{"formula": "ordered Cd₀.₅Hg₀.₅Se", "sg": "I4̄2d", "xc": "HSE", "energy of formation [eV/atom]": -0.53}
{"formula": "Ti3Co5", "sg": "Cmmm", "xc": "GGA-PBEsol", "energy of formation [eV/atom]": -0.39}
{"formula": "Pd₄Sr₂As₃", "sg": "I4̄m2", "xc": "r²SCAN", "energy of formation [eV/atom]": -0.90}
{"formula": "Al₂Ni₂AgCu", "sg": "Amm2", "xc": "HSE", "remark": "doubtful: it includes the strain energy of another functional's geometry", "energy of formation [eV/atom]": -0.29}
{"formula": "Al₂YLa", "sg": "P4/mmm", "xc": "RPA@r2SCAN", "remark": "doubtful: it includes the strain energy of another functional's geometry", "energy of formation [eV/atom]": -0.43}
{"formula": "Bi₄ZnMgSe₈", "sg": "R3m", "xc": "MACE-MPA-0 (machine-learned potential)", "energy of formation [eV/atom]": -0.46}
{"formula": "Cd₃SnSeTe₃", "sg": "Amm2", "xc": "PET-MAD-S 1.6 (machine-learned potential)", "energy of formation [eV/atom]": -0.45}
{"formula": "Ag₂Cu₃Pt₄", "sg": "Imm2", "xc": "GGA-PBEsol", "energy of formation [eV/atom]": 0.00}
{"formula": "C₆H₉BF₃NO", "sg": "P2₁/c", "xc": "r2SCAN+D3(BJ)", "energy of formation [eV/atom]": -0.81}
{"formula": "Al₂Cu₄Ni", "sg": "I4mm", "xc": "r²SCAN", "energy of formation [eV/atom]": -0.06}
{"formula": "ordered HfTe₀.₇₅Se₁.₂₅", "sg": "Pm", "xc": "MS-B86bl", "remark": "doubtful: it includes the strain energy of another functional's geometry", "energy of formation [eV/atom]": -1.04}
{"formula": "GeSn₃S₇Te", "sg": "P3m1", "xc": "HSE", "remark": "doubtful: it includes the strain energy of another functional's geometry", "energy of formation [eV/atom]": -0.25}
{"formula": "Ti6Si2BC", "sg": "C2/m", "xc": "vdW-DF-cx", "remark": "doubtful: it includes the strain energy of another functional's geometry", "energy of formation [eV/atom]": -0.76}
{"formula": "Pt₁₂Mo", "sg": "Im3̄", "xc": "DFT-LDA", "remark": "doubtful: it includes the strain energy of another functional's geometry", "energy of formation [eV/atom]": 0.00}
{"formula": "InAlCl6", "sg": "C2", "xc": "DFT-LDA", "energy of formation [eV/atom]": -1.55}
{"formula": "Ni₂CoSi₃", "sg": "P4/mmm", "xc": "GGA-PBEsol", "energy of formation [eV/atom]": -0.44}
{"formula": "ordered Al₀.₅Ga₀.₅N", "sg": "P2₁/m", "xc": "MACE-MPA-0 (machine-learned potential)", "remark": "doubtful: it includes the strain energy of another functional's geometry", "energy of formation [eV/atom]": 0.01}
{"formula": "AgGdOSe", "sg": "P4/nmm", "xc": "MACE-MPA-0 (machine-learned potential)", "energy of formation [eV/atom]": -1.99}
{"formula": "Mn₂TiP₂", "sg": "I4/mmm", "xc": "RPA@r2SCAN", "remark": "doubtful: it includes the strain energy of another functional's geometry", "energy of formation [eV/atom]": -0.62}
{"formula": "AlCr₆P", "sg": "Pm3̄", "xc": "SevenNet-l3i5 (machine-learned potential)", "energy of formation [eV/atom]": -0.35}
{"formula": "Li2InGaSe4", "sg": "I-42m", "xc": "SOGGA", "energy of formation [eV/atom]": -0.71}
{"formula": "Pt₂Ta₂S₆TeSe", "sg": "Cm", "xc": "r²SCAN", "remark": "doubtful: it includes the strain energy of another functional's geometry", "energy of formation [eV/atom]": -0.66}
{"formula": "NiMnSb₂", "sg": "P3̄m1", "xc": "SCAN", "remark": "not the ground state; doubtful: it includes the strain energy of another functional's geometry", "energy of formation [eV/atom]": -0.21}
{"formula": "Hg3Zn2S5", "sg": "I-4m2", "xc": "r²SCAN", "energy of formation [eV/atom]": -0.49}